- a-In-Ga-O (cation ratio In:Ga = 2:1), O atom (bonded to 3 In; to 3 In and 1 Ga without the defect; 3.34 Å from the defect) at interstitial H (charge +1; as a hydroxyl; nearest metals Ga at 2.3 Å, In at 2.4 Å, Ga at 2.6 Å, In at 3.0 Å and In at 3.4 Å): HSE06 on r2SCAN geometries (remark: such values missed their lab check; a learned potential made the glass) quadrupole coupling C_Q of ¹⁷O 4.32 MHz
- a-In-Zn-O (cation ratio In:Zn = 2:1), O atom (bonded to 4 In; 2.47 Å from the defect) at interstitial H (charge -1; as a hydroxyl; nearest metals Zn at 2.4 Å, In at 2.5 Å, Zn at 2.8 Å, Zn at 2.8 Å and Zn at 2.9 Å): LAK on r2SCAN geometries (remark: such values missed their lab check; a learned potential made the glass; it may ionize in a larger cell; metals trap two of the electrons, and in HSE06 such forms are almost never as stable as charge +1; includes a lasting rearrangement of the glass) quadrupole coupling C_Q of ¹⁷O 2.94 MHz
- amorphous phase of In-Ga-Zn-O with 10:1:1 cation stoichiometry, O atom (bonded to 4 In; 3.35 Å from the defect) at interstitial H (charge -1; as H on metal; nearest metals In at 1.7 Å, Zn at 2.2 Å, Ga at 3.0 Å, In at 3.1 Å and In at 3.5 Å): DFT-r2SCAN (remark: such values missed their lab check; a learned potential made the glass; usually not the lowest form at this charge; includes a lasting rearrangement of the glass; the sign means little, as η is near 1) quadrupole coupling C_Q of ¹⁷O 1.28 MHz, field-gradient asymmetry η 0.92
- a-In-Zn-O (cation ratio In:Zn = 5:1), O atom (bonded to 3 In and 1 Zn at 1.97 to 2.22 Å), quenched, defect-free, sample ID 7: LAK on r2SCAN geometries (remark: such values missed their lab check; a learned potential made the glass) quadrupole coupling C_Q of ¹⁷O -1.50 MHz